{"compound": "corundum (Al2O3)", "system": "point defect Ca_Al, charge -1", "method": "HSE06 (partly with r2SCAN force constants) + T-matrix", "remark": "not checked against measurements; the defect's scattering is probably a little low; a charged defect's resonance can depend on the cell's size", "lowest phonon resonance frequency (sharp or broad resonance) in the scattering phase shifts [THz]": 5.3}
{"compound": "single Y interstitial in amorphous SiOₓ, x = 1.5", "system": "charge 0, mean over cells' lowest sites", "method": "PBEsol on r2SCAN geometries", "remark": "not checked against measurements; the glass is a bond-switching model", "formation energy in the Y-rich limit (bulk Y reference) [eV]": 0.32, "solution energy with a gas-phase Y atom as reference [eV]": -4.29}
{"compound": "amorphous SiO2 surface with OH at an areal density of 4.1 nm⁻²", "system": "C atom (in a molecule with no bond to the surface; bonded to H, 2 C and Hf; one of 10 alike) of intact adsorbed HfCp2Cl2, coverage 0.69 per nm²", "method": "HSE06 ΔSCF on r2SCAN+rVV10 geometries", "remark": "not checked against measurements; one small patch, and a learned potential made the glass; the surface is metastable, as it has a lower form", "core-level C 1s binding-energy shift (relative to C bonded to H, 2 C and Hf in gaseous HfCp2Cl2) [eV]": -0.48}
{"compound": "beta-Ga2O3", "system": "point defect Os_Ga, charge +1, spin 1, on the Ga site with 6 O at a mean 2.00 Å, about Cs symmetry, nucleus: O with 3 Ga at 1.90 to 2.17 Å and 1 Os at 1.98 Å, 1.98 Å from the atom with the most spin", "method": "hybrid DFT (HSE06)", "Fermi contact hyperfine coupling a_iso of ¹⁷O [MHz]": -0.52, "uniaxial hyperfine constant b of the oxygen-17 nucleus (A∥ = a + 2b) [MHz]": 3.45, "e²qQ/h for ¹⁷O [MHz]": -2.55, "electric field gradient asymmetry parameter": 0.83, "site spin magnetisation (Voronoi-cell integration) [electrons]": 0.082, "spin-up minus spin-down p occupation in the atom's PAW sphere [electrons]": 0.035}
{"compound": "P42/nmc-phase Hf0.5Zr0.5O2 whose cation sites are 3.12% Sr and whose O sites are 1.56% vacant, the vacancies compensating the dopant", "system": "clamped to the polar phase's (001) plane at -1% biaxial strain, in its own lowest orientation, one quasi-random Zr16Hf15SrO63 cell", "method": "HSE06 on r2SCAN+rVV10 geometries", "remark": "the same calculation in r2SCAN+rVV10 missed its lab check", "energy above the polar Pca2_1 film [meV per formula unit]": 40.9}
{"compound": "one silver atom incorporated substitutionally on the silicon sublattice of tetragonal MoSi2 at 4.5 Å below the Mo/Si-terminated (110) surface", "method": "rev-vdW-DF2", "remark": "this method missed its lab check on pure metals; run without spin, though it may be magnetic", "substitution energy of Ag for Si relative to bulk Ag and bulk Si [eV]": 3.02}
{"compound": "gas-phase dissociative ionization e⁻ + MnCp2 → MnCp + Cp⁺ + 2 e⁻", "method": "CCSD(T)//ωB97X-D3(BJ)", "remark": "not checked against measurements; a large triples correction; a ground state's spin is unsure", "E_th (thermochemical, 0 K) [eV]": 11.43}
{"compound": "ruthenium (0001) surface with a quarter monolayer of oxygen adsorbed at hcp sites in a (2×2) pattern", "system": "reaction TiCl4 → TiCl3* + Cl* (dissociative adsorption), 1.01 nm² cell", "method": "r2SCAN+rVV10", "remark": "the product has a lower form", "zero-point energy correction to the reaction energy from the separated reactants to the product [eV]": 0.02}
{"compound": "amorphous In-Ga-Zn oxide (In:Ga:Zn = 2:1:3)", "system": "16 O atoms (those within 4 Å of the defect) at an O vacancy holding one H (charge +1; as H on metal; the missing O was bonded to 3 In; nearest metals In at 2.1 Å, In at 2.2 Å, In at 2.6 Å, Ga at 2.7 Å and Ga at 3.2 Å)", "method": "DFT (r2SCAN)", "remark": "not checked against measurements; a learned potential made the glass; without the cell's charged background, about 0.2 eV higher per unit of positive charge", "initial-state ⟨E_B(defect) − E_B(no defect)⟩ for the O 1s level of the same atoms [eV]": 0.15}
{"compound": "wurtzite AlN", "space_group": "P63mc", "system": "Ge on Al's site next to Zr on Al's site, in its lowest form at each charge", "method": "hybrid DFT (HSE06)", "remark": "the pair may not be bound; not checked against measurements", "shift of the defect formation energy on -1.5% hydrostatic volume change, q = +2, Fermi level pinned at the valence band maximum [meV]": 190, "shift of the defect formation energy on +1.5% hydrostatic volume change, q = +2, Fermi level pinned at the valence band maximum [meV]": -181, "strain-induced shift in formation energy under -2% in-plane biaxial strain on (001), q = +2, E_F = E_VBM [meV]": 127, "strain-induced shift in formation energy under +2% in-plane biaxial strain on (001), q = +2, E_F = E_VBM [meV]": -115, "E_form(ε = -1%) − E_form(ε = 0), uniaxial σ ∥ [100], q = +2, E_F = E_V, lowest-energy orientation [meV]": 6, "E_form(ε = +1%) − E_form(ε = 0), uniaxial σ ∥ [100], q = +2, E_F = E_V, lowest-energy orientation [meV]": -29}
{"compound": "ZnTe", "system": "H_i–V_Te pair, charge +1, C2v symmetry, local vibrational mode: the highest of 4 found about its light atoms, an asymmetric Zn-H-Zn stretch", "method": "DFT (r2SCAN)", "KE(defect H)/KE(mode)": 1, "tilt of the defect H atom's oscillation direction away from ⟨110⟩ [degrees]": 0}
{"compound": "ZrC", "space_group": "Fm-3m, no. 225", "system": "Ti impurity, rich limits set by the pure elements or spontaneous vacancies, ignoring other compounds", "method": "PBEsol on r2SCAN geometries", "remark": "the same calculation in r2SCAN missed its lab check; this route is in doubt", "activation energy for Zr-vacancy-mediated diffusion at equilibrium under Zr-rich conditions, referenced to the most stable site [eV]": 12.06, "Q (V_Zr mechanism, equilibrium, C-rich, from the most stable site) [eV]": 11.09}
{"compound": "(0001)-oriented SiC (4H polytype) with one hydrogen atom bonded to each uppermost silicon atom", "system": "band of the antisymmetric deformation of CH3 bonded to N (mixed with the umbrella of CH3 bonded to N; 12 modes per cell) at the reacting site after the step Si-H* + Hf(NMe2)4 → Si-Hf(NMe2)3* + HNMe2, 1.0 nm² cell", "method": "rev-vdW-DF2", "remark": "the product may have lower forms", "ω_harm (intensity-weighted mean) [cm⁻¹]": 1432}
{"compound": "gas-phase oxidative-addition pathway from IrH(CO)3 + CH3CH2I to IrH(C2H5)I(CO)3", "method": "transition-state theory with Eckart tunneling on CCSD(T)//ωB97X-D3(BJ)", "remark": "the same calculation in ωB97M-V missed its lab check on rates; may be far slower at low pressure; backside and radical paths weren't searched; its basis overbinds saddles with such heavy atoms, so the barrier is probably too low", "common logarithm of the high-pressure limiting rate coefficient in cm³ molecule⁻¹ s⁻¹ at 100 °C": -29.7, "common logarithm of the high-pressure limiting rate coefficient in cm³ molecule⁻¹ s⁻¹ at 200 °C": -26.7, "common logarithm of the high-pressure limiting rate coefficient in cm³ molecule⁻¹ s⁻¹ at 300 °C": -24.7, "common logarithm of the high-pressure limiting rate coefficient in cm³ molecule⁻¹ s⁻¹ at 400 °C": -23.3}
{"compound": "regular Si-O bond adjacent to the SiO2/Si(001) interface", "system": "0.7 Å into the amorphous SiO2 from interface 1, total charge 0, reaction: among the atoms of Si-O + HCl, a step that breaks Cl-H and forms Si-Cl and O-H", "method": "r2SCAN+rVV10", "remark": "one path at one site in one model; not checked against measurements", "reaction energy, ΔE [eV]": 1.45}
{"compound": "surface reaction Si3H8* → SiH3SiH2SiH2* + H* over MnP-structured RhSi(011), Si-terminated, axes b < a < c, with a preadsorbed Cl density of 8.8 per nm²", "system": "1.58 nm² cell", "method": "rev-vdW-DF2", "remark": "not checked against measurements", "energy of reaction with all species adsorbed separately [eV]": -1.51}